Computed values

Q: What does HSE06 on r2SCAN geometries give for MgZnO2 (Pmc21) with Ga on 6.25% of the Zn sites (1.3×10²¹ cm⁻³) (ordered alloy, periodic array of neutral dopants, at the undoped r2SCAN lattice, no spin-orbit coupling) (remark: this method missed its lab check)?
A: The electron optical effective mass along a from the rigid bands of the pristine host at equal carrier density is 0.480 mₑ, the b-axis optical effective mass of the pure host with the Fermi level rigidly shifted to give the same electron density is 0.496 mₑ and the c-axis optical effective mass of the undoped host at the same electron density in the rigid-band approximation is 0.488 mₑ.